| Formula | Symmetry | Theory | Result |
|---|---|---|---|
| Ba2MgAu4Al3 | P-4m2 | DFT (r2SCAN) | plasma frequency 4.10 eV; rms Fermi velocity 4.62 ×10⁵ m/s; resistivity times mean free path 15.2 ×10⁻¹⁶ Ω m²; lowest plasma frequency 3.52 eV; highest plasma frequency 4.36 eV; resistivity times mean free path along best axis 13.1 ×10⁻¹⁶ Ω m² |
| hexagonal MgIrZnSi | No. 187 | DFT (r2SCAN) | plasma frequency 5.49 eV; rms Fermi velocity 10.7 ×10⁵ m/s; resistivity times mean free path 18.1 ×10⁻¹⁶ Ω m²; lowest plasma frequency 1.25 eV; highest plasma frequency 6.66 eV; resistivity times mean free path along best axis 12.3 ×10⁻¹⁶ Ω m² |
| LiGd2IrO6 | P21/c | DFT (r2SCAN) | plasma frequency 0.23 eV; rms Fermi velocity 0.82 ×10⁵ m/s; resistivity times mean free path 853 ×10⁻¹⁶ Ω m²; lowest plasma frequency 0.16 eV; highest plasma frequency 0.29 eV; resistivity times mean free path along best axis 579 ×10⁻¹⁶ Ω m² |
| La2NiRhO6 | C2/m | r²SCAN+U | plasma frequency 0.24 eV; rms Fermi velocity 0.75 ×10⁵ m/s; resistivity times mean free path 708 ×10⁻¹⁶ Ω m²; lowest plasma frequency 0.16 eV; highest plasma frequency 0.31 eV; resistivity times mean free path along best axis 444 ×10⁻¹⁶ Ω m² |
| La4Sb2N2S | C2/m | r²SCAN+rVV10 | plasma frequency 0.81 eV; rms Fermi velocity 2.53 ×10⁵ m/s; resistivity times mean free path 203 ×10⁻¹⁶ Ω m²; lowest plasma frequency 0.48 eV; highest plasma frequency 0.94 eV; resistivity times mean free path along best axis 151 ×10⁻¹⁶ Ω m² |
| tetragonal Fe4Pd15Te | No. 123 | DFT (r2SCAN) | plasma frequency 3.29 eV; rms Fermi velocity 3.14 ×10⁵ m/s; resistivity times mean free path 19.1 ×10⁻¹⁶ Ω m²; lowest plasma frequency 2.54 eV; highest plasma frequency 3.61 eV; resistivity times mean free path along best axis 16.0 ×10⁻¹⁶ Ω m² |
| rhombohedral Ca4Ag3 | No. 166 | DFT (r2SCAN) | plasma frequency 3.73 eV; rms Fermi velocity 3.88 ×10⁵ m/s; resistivity times mean free path 17.0 ×10⁻¹⁶ Ω m²; lowest plasma frequency 3.56 eV; highest plasma frequency 3.82 eV; resistivity times mean free path along best axis 16.2 ×10⁻¹⁶ Ω m² |
| trigonal Y3ZrAl8 | No. 156 | DFT (r2SCAN) | plasma frequency 3.07 eV; rms Fermi velocity 3.76 ×10⁵ m/s; resistivity times mean free path 21.3 ×10⁻¹⁶ Ω m²; lowest plasma frequency 2.60 eV; highest plasma frequency 3.28 eV; resistivity times mean free path along best axis 18.1 ×10⁻¹⁶ Ω m² |
| BaCuSb | P-6m2 | r²SCAN+rVV10 | plasma frequency 0.50 eV; rms Fermi velocity 2.20 ×10⁵ m/s; resistivity times mean free path 577 ×10⁻¹⁶ Ω m²; lowest plasma frequency 0.30 eV; highest plasma frequency 0.58 eV; resistivity times mean free path along best axis 486 ×10⁻¹⁶ Ω m² |
| monoclinic Bi2NiRhO6 | No. 14 | r²SCAN+U | plasma frequency 1.35 eV; rms Fermi velocity 1.97 ×10⁵ m/s; resistivity times mean free path 56.0 ×10⁻¹⁶ Ω m²; lowest plasma frequency 1.06 eV; highest plasma frequency 1.57 eV; resistivity times mean free path along best axis 42.9 ×10⁻¹⁶ Ω m² |
| Mg5ZrIr6 | Cmmm | DFT (r2SCAN) | plasma frequency 6.57 eV; rms Fermi velocity 8.32 ×10⁵ m/s; resistivity times mean free path 9.86 ×10⁻¹⁶ Ω m²; lowest plasma frequency 6.31 eV; highest plasma frequency 6.86 eV; resistivity times mean free path along best axis 9.12 ×10⁻¹⁶ Ω m² |
| HfZr3O | Pm-3m | DFT (r2SCAN) | plasma frequency 4.63 eV; rms Fermi velocity 4.75 ×10⁵ m/s; resistivity times mean free path 11.2 ×10⁻¹⁶ Ω m² |
| CuZn11Ga17 | Cm | DFT (r2SCAN) | plasma frequency 4.34 eV; rms Fermi velocity 6.77 ×10⁵ m/s; resistivity times mean free path 19.5 ×10⁻¹⁶ Ω m²; lowest plasma frequency 4.15 eV; highest plasma frequency 4.55 eV; resistivity times mean free path along best axis 18.3 ×10⁻¹⁶ Ω m² |
| tetragonal Cu3Si (tricopper silicide) | No. 139 | DFT (r2SCAN) | plasma frequency 7.92 eV; rms Fermi velocity 9.83 ×10⁵ m/s; resistivity times mean free path 8.21 ×10⁻¹⁶ Ω m²; lowest plasma frequency 7.88 eV; highest plasma frequency 8.00 eV; resistivity times mean free path along best axis 8.08 ×10⁻¹⁶ Ω m² |
| orthorhombic Sc2ZrAs | No. 63 | DFT (r2SCAN) | plasma frequency 2.56 eV; rms Fermi velocity 2.33 ×10⁵ m/s; resistivity times mean free path 18.8 ×10⁻¹⁶ Ω m²; lowest plasma frequency 2.11 eV; highest plasma frequency 2.85 eV; resistivity times mean free path along best axis 15.0 ×10⁻¹⁶ Ω m² |
| SrIr2Zn2B | P4/mmm | DFT (r2SCAN) | plasma frequency 3.96 eV; rms Fermi velocity 5.28 ×10⁵ m/s; resistivity times mean free path 17.5 ×10⁻¹⁶ Ω m²; lowest plasma frequency 3.61 eV; highest plasma frequency 4.13 eV; resistivity times mean free path along best axis 15.9 ×10⁻¹⁶ Ω m² |